DFT results

| Compound | Symmetry | System | Method | Result |
|---|---|---|---|---|
| SrSiN2 | P2_1/c, #14 | N self-interstitial | HSE | transition level above valence band (+2/+1) 0.03 eV; transition level below conduction band (+2/+1) 4.05 eV; transition level above valence band (+1/0) 0.67 eV; transition level below conduction band (+1/0) 3.40 eV; transition level above valence band (0/-1) 1.85 eV; transition level below conduction band (0/-1) 2.22 eV |
| AgHg2AlTe4 | I-42m | F on Te's site | r2SCAN+rVV10 with HSE06 band edges | transition level above valence band (+1/-1) 0.55 eV; transition level below conduction band (+1/-1) 0.42 eV |